compound & space group & system & method & remark & result \\
\hline
rhodium & Fm$\bar{3}$m & P substitutional (P$_{\mathrm{Rh}}$) & LAK + defect scattering theory & - & Δρ$_0$/c in the dilute limit 3.75 μΩ cm per at.% \\
gas-phase reaction TaCl4(OiPr) → TaHCl4 + Me2CO & - & - & CCSD(T)//PBE0-D3(BJ) & not checked against measurements & reaction enthalpy change, ΔH$_{rxn}$ (298 K) 218.2 kJ/mol \\
alpha-cristobalite SiO$_2$ (101) surface, single silanol coverage 4.9 /nm² & - & reaction O-SiH(NMe2)2* + N2O → O-Si(NMe2)2(OH)* + N2 (oxidant's insertion; following O-H* + SiH(NMe2)3 → O-SiH(NMe2)2* + HNMe2; the grafted Si is bonded to one O of the surface), surface cell area 1.63 nm² & transition-state theory on ωB97M-V//r²SCAN+rVV10 & not checked against measurements & log10 k$_{ads}$→TS (k in s⁻¹) at 300 °C -6.6; log10 k$_{ads}$→TS (k in s⁻¹) at 400 °C -3.7 \\
θ-alumina & - & Cl substituting for O adjacent to a vacant O site (Cl$_{\mathrm{O}}$–Vac$_{\mathrm{O}}$), at the global minimum of its migration energy profile & HSE & not checked against measurements & lowest principal value of the elastic dipole tensor for q = +3, E$_F$ = E$_{VBM}$ (positive = expansive) 6.1 eV; intermediate principal component of the defect elastic dipole in charge state +3, Fermi energy at the valence-band maximum, positive for a defect that expands the host 12.6 eV; most positive principal value of the elastic dipole tensor for charge state +3, Fermi level pinned at the VBM (positive for an expansive defect) 29.8 eV \\
Si dangling bond (backed by two Ge and one Si) with Al in place of the Si near the interface of HfO2/SiO2 on Si0.75Ge0.25(001) strained to Si & - & 0.6-Å depth in Si$_{0.75}$Ge$_{0.25}$ relative to interface 4, where the lower (001) face of Si$_{0.75}$Ge$_{0.25}$ meets SiO$_2$ & HSE & one site in one model; the defect moves or rebonds away from this site; this method missed its lab check & E$_t$ − E$_v$ (0/-2), Si$_{0.75}$Ge$_{0.25}$ 0.32 eV \\
m-hafnium oxide & - & Rh substituting for Hf (Rh$_{\mathrm{Hf}}$), spin magnetic moments of 1 and 0 μB in charge states -4 and -5, respectively & HISS & one charge is never the lowest (negative U); such barriers missed their lab check, and real ones can be far lower & classical electron trapping barrier from configuration-coordinate potential energy curves, defect charge -4 before capture 0.11 eV; ΔE$_b$ for e⁻ capture (Marcus), initial charge state -4 0.09 eV \\
nonpolar orthorhombic Pbcn HfO$_2$ co-doped with 6.25% La on the cation sublattice and 3.12% F on the anion sublattice & - & stress-free, Hf$_{30}$La$_2$O$_{62}$F$_2$ SQS supercell, one configuration & r²SCAN+rVV10 & - & ECN of F 2.6; average bond length of F 2.237 Å \\
slab model of the orthorhombic Pca21 ZrO$_2$ (111) surface (free-standing, 8 cation layers) & - & polar axis ∥ c, uncapped, with in-plane lattice relaxation, areas quoted as cut & r²SCAN on r²SCAN+rVV10 geometries & not checked against measurements & energy of the parent bulk crystal relative to the bulk monoclinic (P21/c) phase 50.0 meV per cation; vacuum level difference between the polar faces (positive minus negative) -2.70 eV \\
isolated neutral N–Te diatomic system & - & lowest state found, φ defined by V(r) = (Z_1Z_2e²/4πε_0r)φ(r) & scalar-relativistic r²SCAN & not checked against measurements & screening function at an interatomic distance of 1.6 Å -0.000368; screening function at an interatomic distance of 1.8 Å -0.000957 \\
GaN (wurtzite), Sc content 41.7% of cation sites & - & (0001) layer under equibiaxial strain of 0%, one Ga$_{28}$Sc$_{20}$N$_{48}$ special quasi-random cell, domain-wall-free polarity inversion through the h-BN-like layered structure & r²SCAN+rVV10 & not checked against measurements & energy barrier to polarisation reversal, ΔE$_b$ 257.7 meV per formula unit; relative energy of the reversed state (initial state = 0, dopants not redistributed) -1.6 meV per formula unit \\
amorphous In-Ga-Zn oxide (In:Ga:Zn = 1:1:4) & - & Zn atom (neighbours O at 1.92, 1.93, 2.02 and 2.04 Å; nearest metal Ga at 2.88 Å; 2.36 Å from the defect) at interstitial H (charge 0; as H on metal; nearest metals Zn at 1.8 Å, Zn at 2.1 Å, Ga at 2.4 Å, Zn at 2.4 Å and Zn at 2.9 Å) & HSE06 on r²SCAN geometries & a learned potential made the glass; this form is never the stable one in HSE06 & s-projected atomic spin population (PAW sphere) -0.003 electrons; p-projected spin density integrated over the atomic PAW sphere -0.003 electrons; l = 2 spin population in the atom's PAW augmentation sphere 0.003 electrons \\
amorphous InGaZnO4 & - & O atom (bonded to 2 Ga and 1 Zn; 3.01 Å from the defect) at an O vacancy (charge 0; the missing O was bonded to 2 Ga and 1 Zn; nearest metals Ga at 1.6 Å, Ga at 1.6 Å, Zn at 2.0 Å, Zn at 3.8 Å and In at 3.8 Å) & r²SCAN & not checked against measurements; a learned potential made the glass; with the core hole its sign may differ & initial-state oxygen 1s core-electron binding energy minus its mean value in the film without defects -0.13 eV; defect-induced initial-state shift in the O 1s binding energy of the same atom -0.17 eV \\
gas-phase reaction Cu(acac)(SMe2) → Cu(acac) + Me2S & - & acac: acetylacetonato & a collision-limit estimate on PBE0-D3(BJ) & not checked against measurements & log10(k∞,max/s⁻¹) at 200 °C 3.4; log10(k∞,max/s⁻¹) at 300 °C 6.0; log10(k∞,max/s⁻¹) at 400 °C 7.7 \\
zirconium nitride & Fm$\bar{3}$m & oxygen atoms randomly occupying nitrogen lattice sites, 6% of N sites, equivalent to 2.9 per 100 total lattice sites & LDA on PBEsol geometries & - & density of states at the Fermi level 0.31 states/(eV atom) \\
single Mn atom on Se-deficient freestanding monolayer InSe, one Se atom removed from the top surface & - & - & rev-vdW-DF2 on r²SCAN+rVV10 geometries & not checked against measurements; a trap on the path costs more to leave; from below, a trap on the path costs more to leave; leaving the opening costs more; this method shows no barrier at that structure & through-sheet diffusion barrier from below, starting at the landing site -0.01 eV \\
La1 Rh1 Zn1 & Pnma & r2SCAN-optimized geometry with lattice parameters b < a < c & HSE & - & Sharvin conductance per unit area through the (001) plane 0.243 ×10¹⁵ S/m²; Sharvin conductance per unit area through the (100) plane 0.275 ×10¹⁵ S/m²; Sharvin conductance per unit area through the (010) plane 0.396 ×10¹⁵ S/m²; Sharvin conductance per unit area through the (110) plane 0.376 ×10¹⁵ S/m²; Sharvin conductance per unit area through the (101) plane 0.275 ×10¹⁵ S/m²; Sharvin conductance per unit area through the (011) plane 0.392 ×10¹⁵ S/m² \\
Cl-substituted Mo(111) (one host atom replaced in the top layer) & - & Cl does not stay on-site when relaxed & r²SCAN+rVV10 on rescaled rev-vdW-DF2 geometries & the same calculation in rev-vdW-DF2 missed its lab check on pure metals; run without spin, though it may be magnetic; metastable, as the impurity lies lower away from the site & E$_{sub}$ (Cl from HCl(g) − ½H$_2$(g), Mo to Mo(s)) -1.30 eV; segregation energy E$_{seg}$ with respect to the same type of site at a depth of 5.2 Å (negative if this site is favoured) -5.68 eV \\
unsupported defect-free monolayer hexagonal BN carrying a single boron atom & - & permeation TS & rev-vdW-DF2 on r²SCAN+rVV10 geometries & bonds of the sheet break open; changing places with one of the sheet's atoms may be far easier & net spin magnetisation 1 Bohr magnetons \\
added fluorine atom in amorphous Mo$_2$C & - & in one cell, at the highest saddle of the easiest endless path, with nearby atoms Mo 2.09, Mo 2.16, Mo 2.20, Mo 2.44, Mo 2.55 Å away & r²SCAN & a learned potential made the glass & net Bader charge of the fluorine atom -0.82 e; approximate partial molar volume of fluorine (per atom) 8.4 Å^3; displacement of the most displaced host atom (C) 0.95 Å \\
F on O's site in amorphous Ga-Zn oxide (Ga:Zn = 1:5) & - & at an O site originally bonded to Zn at 1.93 Å, Zn at 1.95 Å, Zn at 1.95 Å, Zn at 2.02 Å, Fermi level at the conduction band minimum, against ½F2 and ½O2 & HSE & a learned potential made the glass; not checked against measurements; one site in one model; the ion has left its site, so it's more like an interstitial near a neutral vacancy & E$_f$ (q = -1) 0.21 eV \\
amorphous In-Ga-O with In:Ga = 1:5 & - & Ga atom (bonded to 5 O; to 4 O without the defect; 3.57 Å from the defect) at interstitial H (charge -1; as a hydroxyl; nearest metals Ga at 2.4 Å, Ga at 2.7 Å, In at 2.7 Å, Ga at 2.9 Å and Ga at 3.6 Å) & LAK on r²SCAN geometries & such values missed their lab check; a learned potential made the glass; metals trap two of the electrons, and in HSE06 such forms are almost never as stable as charge +1; includes a lasting rearrangement of the glass & quadrupole interaction constant C_Q of the ⁷¹Ga nucleus 11.2 MHz \\
reaction CoCp2* → Co(Cp)* + (Cp)* on Al/Co-terminated CoAl(110) & - & - & harmonic transition-state theory on RPBE//rev-vdW-DF2 & may include the slab's own magnetism; the saddle has no imaginary mode on a rigid slab; DFT didn't follow the whole path & common logarithm of the rate constant of the back reaction in s⁻¹ per site, at 300 °C and unit coverages -6.6 \\
isolated neutral Fe–Br diatomic system & - & most stable electronic state found within the spin-unrestricted approach & scalar-relativistic LDA & unlike r2SCAN's & difference between the numbers of majority- and minority-spin electrons at 0.4 Å 1 \\
Ti–O scission by 2 HF(aq) in the Ti(OH)$_3$-OTi(OH)$_3$ cluster representing TiO$_2$ & - & 1 M pre-complexed etchant, +3 explicit H2O, new metal-ligand bond forms first & r²SCAN-D4/SMD//B3LYP-D4 & this method missed its lab check; includes the metal's uptake of water; the metal may hold too few waters; forms with a further bridge, which can be much lower, were left out & Gibbs free energy of the reactant complex relative to the separated reactants at 25 °C -6.6 kJ/mol; free energy of the Ti–F bond-forming transition state TS1 relative to the isolated reactants at 25 °C 13.8 kJ/mol; relative Gibbs energy of intermediate 1 (bond intact, new group other than H2O on the metal center, 25 °C, separated reactants = 0) 3.0 kJ/mol; Gibbs free energy change from the isolated reactants to the second transition state (involving 2 H transfers) at 25 °C 2.9 kJ/mol; relative free energy of the bond-intact second intermediate bearing a new non-aqua ligand on the metal (25 °C, sum of isolated reactants set to zero) -36.7 kJ/mol; Gibbs free energy of the third transition state (Ti–F bond formation with 2 H transfers) relative to the separated reactants at 25 °C -11.0 kJ/mol \\